* TiSi2 in Fddd, P randomly substituted for Si, mean over directions with stationary atoms, defect-to-lattice-site ratio 6.2:100, or 9% of the silicon positions: LDA + Kubo-Greenwood on PBEsol geometries (remark: not checked against measurements; the extrapolation to zero broadening is over 20% unsure) ρ0 10.5 micro-ohm cm, residual electrical resistivity normalized by defect concentration 1.7 μΩ cm per % of sites
* gaseous GeFBr3, name: tribromofluorogermane: ωB97X-D3(BJ) R_Ge–F 1.719 angstrom, distance from central Ge to ligand Br 2.253 angstrom, θ(Br–Ge–Br) 111 deg, min ∠Br-Ge-F 107 deg, largest angle subtended at Ge by Br and F 108 deg
* monoclinic HfO2, tantalum at an interstitial site (Ta_i), defect charge 0, electron spin 1/2, point symmetry ~C1: DD-PBE0 on HSE06 geometries summed spin population Σρ(Hf) 0.37 electrons, summed spin population Σρ(O) 0.27 electrons, summed spin population Σρ(Ta) 0.37 electrons
* gas-phase reaction GeH2Me2 → GeH2Me + Me: PBE0-D3(BJ) Ge-C internuclear distance to the outgoing ligand in the undissociated reactant 1.948 angstrom, cumulative Wiberg-Mayer bond order of the leaving ligand to the remaining fragment 0.94, compliance-based force constant of the bond that breaks 261 N/m, Q_Bader(L), L = leaving ligand, reactant geometry -0.37 e, unrelaxed electronic dissociation energy 374 kJ/mol
* WSi2 in I4/mmm, freestanding 0.68-nm-thick (110)-oriented thin film, slab of 3 atomic layers, ordered Cl adlayer (5.6 atoms/nm²) on the top surface: PBEsol on rescaled r2SCAN geometries largest local magnetic moment on any atom 0.16 Bohr magnetons, minimum local magnetic moment (negative if antiparallel to the largest) 0.00 Bohr magnetons, sum of local magnetic moments per 10-atom cell 0.28 Bohr magnetons
* low-density amorphous structure of InGaZnO4 at 5.53 grams per cubic centimetre, 12 O atoms (those within 4 Å of the defect) at an O vacancy (charge +2; the missing O was bonded to 2 In and 2 Zn; nearest metals In at 2.0 Å, Zn at 2.5 Å, In at 2.6 Å, Zn at 3.1 Å and Zn at 3.3 Å): r2SCAN meta-GGA (remark: not checked against measurements; a learned potential made the glass; includes a lasting rearrangement of the glass; without the cell's charged background, about 0.2 eV higher per unit of positive charge) mean O 1s ΔBE (initial state, same atoms, defective minus defect-free) 0.11 eV
* gas-phase dissociation NEt3⁺ → CH3CHN(CH2CH3)2⁺ + H, parent molecule: triethylamine: ωB97M-V//ωB97X-D3(BJ) (remark: not checked against measurements) dissociation energy D_0 1.32 eV
* an isolated pair of neutral H and Se atoms, lowest electronic state found, relative to the separate atoms: scalar-relativistic LDA (remark: not checked against measurements) V(r = 0.6 Å) 46.46 eV, V(r = 0.7 Å) 26.27 eV, V(r = 0.8 Å) 13.90 eV, V(r = 0.9 Å) 6.309 eV, V(r = 1 Å) 1.690 eV, V(r = 1.1 Å) -1.068 eV
* Zn/Si co-substituted wurtzite AlN with cation-site fractions of 4.17% Zn and 4.17% Si, σ = 0, monodomain, single SQS configuration, Al44Zn2Si2N48: r2SCAN+rVV10 (remark: not checked against measurements) piezoelectric stress coefficient e33 1.45 C m⁻², piezoelectric stress coefficient e31 -0.58 C m⁻², piezoelectric stress coefficient e15 -0.31 C m⁻², effective piezoelectric stress coefficient e31,f of a clamped film -0.99 C m⁻²
* the reaction Al(CH3CH(CH2)CH3)3(g) + Ti(N(CH3)2)3Cp(g) → TiAl(s) + 5 CH3C(CH2)CH3(g) + 3 HCN(g) + 7/2 H2(g): r2SCAN+rVV10//rev-vdW-DF2 (remark: this method missed its lab check, putting depositions too far uphill) reaction energy (electronic) 8.92 eV, reaction free energy at 200 °C with each gas at 1 bar 0.94 eV, reaction free energy at 300 °C with each gas at 1 bar -0.48 eV, reaction free energy at 400 °C with each gas at 1 bar -1.90 eV
* MoO2Cl2 on Mo(321) with 10.8 preadsorbed O atoms per nm², surface cell area 1.11 nm²: RPBE//rev-vdW-DF2 (remark: the same calculation in rev-vdW-DF2 missed its lab check on clean surfaces; the layer rearranges into a higher form than its reference, and a lower one may exist; an adsorbed state may be short-lived) chemisorption or physisorption energy (negative if bound) -0.34 eV
* zinc-blende AlP, antimony atom occupying a phosphorus lattice site (Sb_P), uncharged defects, concentration 1×10^20 cm^-3: PBEsol (partly with r2SCAN force constants) + T-matrix and Boltzmann transport (remark: the same calculation in r2SCAN missed its lab check) phonon thermal conductivity at 300 K with mean free paths limited to 20 nm by boundary scattering 9.41 W m-1 K-1, phonon thermal conductivity at 300 K with mean free paths limited to 100 nm by boundary scattering 17.6 W m-1 K-1, phonon thermal conductivity at 300 K with mean free paths limited to 1000 nm by boundary scattering 26.7 W m-1 K-1
* Si(NH2)(OH)2-N(SiH3)2 + H3O⁺ acid hydrolysis reaction in water (Si–N cleavage, silicon nitride cluster model), microsolvated by 3 extra waters, 1 mol/L etchant, associative route: PBE0-D3(BJ)/SMD//B3LYP-D4 (remark: this method missed its lab check) Gibbs free energy of the fourth transition state (Si-N bond cleavage) relative to the separated reactants at 25 °C -0.4 kJ/mol, ΔG of the product complex vs. separated reactants (25 °C) -31.7 kJ/mol
* CH3 on Pt(111), surface cell area 1.29 nm²: rev-vdW-DF2 work function for an areal density of 10.1 adsorbates per nm² 4.68 eV, Bader net charge per adsorbed species (mean) at 10.1/nm² -0.06 e, work function for an areal density of 10.9 adsorbates per nm² 4.65 eV, Bader net charge per adsorbed species (mean) at 10.9/nm² -0.06 e
* elementary step *Al(CH3CH(CH2)CH3)3I → *Al(CH3CH(CH2)CH3)3 + *I over the Al-terminated Al3Ta (110) facet: RPBE//rev-vdW-DF2 (remark: this method puts whole depositions too far uphill) reaction energy with each species adsorbed separately 0.19 eV
* an adatom of Zr on free-standing monolayer 2H-WS2: HSE06 hybrid DFT (remark: the same atoms are lower as another defect; such sites, shapes and spins missed their lab check) N_↑ − N_↓ (q = -1) 5 Bohr magnetons, Zr–S bond length to the nearest neighbor (q = -1) 2.44 angstrom, Zr atom height h relative to the outer atomic plane of the sheet at charge -1 1.61 angstrom, net Bader charge of Zr in the -1 charge state 1.01 e
* amorphous SiO2 with 4.1 OH per nm², reaction O-H* + Ru(PhEt)(Et-chd) → O-Ru(PhEt)(Et-chd·H)* (Ru(PhEt)(Et-chd) = (1-ethyl-1,4-cyclohexadiene)(ethylbenzene)ruthenium) at a full inhibitor layer of butylphosphonic acid (bound by BuPO3H2 + OH* → PC4H10O3* + H2O; 3.4 per nm²), less one molecule per cell,, 1.45 nm² cell, gas at 10 Pa: transition-state theory on r2SCAN+rVV10 (remark: not checked against measurements; a spectator ligand has slipped on or left its metal; an unconfirmed saddle; one patch of a glass that a learned potential made; the slab has a lower form; with estimated vibrations) base-10 logarithm of the Arrhenius A factor for reaction from the adsorbed precursor state in s⁻¹ at 250 °C 13.0, lg(k/s⁻¹) for the reaction starting from the adsorbed state, 250 °C -4.4
* a-In–Ga–Zn–O with cation ratio In:Ga:Zn = 4:1:1, O atom (bonded to 2 In and 1 Zn; 3.13 Å from the defect) at an O vacancy holding one H (charge -1; as H on metal; the missing O was bonded to 3 In and 1 Zn; nearest metals Ga at 1.7 Å, In at 1.7 Å, In at 2.5 Å, In at 2.9 Å and Zn at 3.2 Å): LAK on r2SCAN geometries (remark: such values missed their lab check; a learned potential made the glass; metals trap two of the electrons, and in HSE06 such forms are almost never as stable as charge +1) electric quadrupole coupling constant C_Q of the O-17 nucleus 4.69 MHz
* tetragonal (P42/nmc) ZrO2 with Al on 6.25% of the cation sites and Ta on 6.25% of the cation sites, clamped to the polar phase's (001) plane at 0% biaxial strain, in its own lowest orientation, one quasi-random Zr28Al2Ta2O64 cell: r2SCAN+rVV10 (remark: the tetragonal cell is distorted, and is tetragonal only on average) volume/cation 33.50 Å^3, (σxx + σyy)/2 with z along the plane normal, tensile positive -0.7 GPa
* BF3 adsorbed on Ir(111), with a quarter layer of O in fcc hollows (2×2), coverage 0.98 per nm², intact: r2SCAN+rVV10 (remark: a bond of the surface opens) shortest F-Ir bond length between adsorbate and surface 2.13 angstrom, shortest B-O bond length between adsorbate and surface 1.50 angstrom, largest Δr(B–F) upon adsorption 0.213 angstrom
* clean ruthenium (0001) surface, (1-ethyl-1,4-cyclohexadiene)(ethylbenzene)ruthenium adsorbed on a full inhibitor layer of trimethoxy(propyl)silane (bound by Si(nPr)(OMe)3 → SiC6H15O3* + ½ H2; 1.9 per nm²), less one molecule per cell,, 1.57 nm² supercell: transition-state theory on rev-vdW-DF2//r2SCAN+rVV10 (remark: not checked against measurements; with estimated vibrations) Arrhenius activation energy of molecular desorption at 250 °C 1.44 eV, log10(k_des/s⁻¹) for molecular desorption at 150 °C 1.4, log10(k_des/s⁻¹) for molecular desorption at 250 °C 4.7, log10(k_des/s⁻¹) for molecular desorption at 350 °C 6.9
* unpassivated MgO(100) surface, etch step NF3(g) → F (on 1 Mg) + NF2 (on 3 Mg and 1 O) (NF3 breaking its N-F bond), 1.41 nm² surface cell: transition-state theory on rev-vdW-DF2//r2SCAN+rVV10 (remark: not checked against measurements) log10 of the rate of passage through the TS in s⁻¹ per free site from the gas-phase reactant at 1 Torr and 25 °C -8.9, log10 of the rate of passage through the TS in s⁻¹ per free site from the gas-phase reactant at 1 Torr and 250 °C -4.1, log10 of the rate of passage through the TS in s⁻¹ per free site from the gas-phase reactant at 1 Torr and 600 °C -1.3, log10(k/s⁻¹) for barrier crossing from the adsorbed state at 25 °C -1.0, log10(k/s⁻¹) for barrier crossing from the adsorbed state at 250 °C 5.0
* gaseous Fe(allyl), name: (allyl)iron: B2GP-PLYP-D3(BJ)//ωB97X-D3(BJ) (remark: a ground state's spin is unsure) electronic energy of the quartet relative to the sextet 0.61 eV
* diamond cubic Si in Fd-3m, Sb on Si's site next to interstitial N, net spin 1 μB at charge +1 and 0 μB at charge 0: r2SCAN meta-GGA (remark: such energies were too low in their lab check) vertical emission energy for recombination of a conduction band electron with the defect in charge state +1 0.18 eV, vertical optical transition energy for hole ionization at q = +1 0.59 eV